Ca₂PdGa₂ intermetallic [C2/m]
functional: DFT-r2SCAN
C_abs/V of a small sphere in water (400–700 nm): 28 μm²/μm³
C_abs/V of a small sphere in water (700–1350 nm): 5.8 μm²/μm³

lanthanum vanadium nickel phosphide (LaVNiP₂) [I4̄m2]
functional: DFT-r2SCAN
C_abs/V of a small sphere in water (400–700 nm): 17 μm²/μm³
C_abs/V of a small sphere in water (700–1350 nm): 4.4 μm²/μm³